Compound & System & Method & Remark & Core-level Hf 4f7/2 binding-energy shift (relative to the substrate's own line) [eV] & Initial-state part of the Hf 4f7/2 shift (relative to the substrate's own line) [eV] & Final-state (screening) part of the Hf 4f7/2 shift (relative to the substrate's own line) [eV] \\
\hline
hydroxylated monoclinic HfO2(-111), with 2.3 terminal OH, 2.3 bridging OH and 2.3 H2O per nm² & surface Hf atom (bonded to 6 O, and to O of the adsorbate; 1.9 Å below the adsorbate-free surface's top heavy atom) beside intact adsorbed RuO4, coverage 0.76 per nm² & r2SCAN ΔSCF on r2SCAN+rVV10 geometries & its lab check passed, but had no case like this; a bond of the surface opens; less sure for a transition metal in a compound & 0.09 & 0.02 & 0.07 \\